According to r2SCAN meta-GGA, MgPt [P4/mmm] has an optical absorption per unit volume of a small spherical particle in water between 400 and 700 nm of 21 μm²/μm³ and an optical absorption per unit volume of a small spherical particle in water between 700 and 1350 nm of 3.5 μm²/μm³.